{"formula": "reaction Mo(CH2CHCH2)Cp(CO)2* → Mo(cyclo[CCHCHCHCH])(CH2CHCH2)(CO)2* + H* on Mo(321)", "xc": "RPBE//rev-vdW-DF2", "remark": "this method puts whole depositions too far uphill", "reaction energy (each species adsorbed separately) [eV]": -0.88}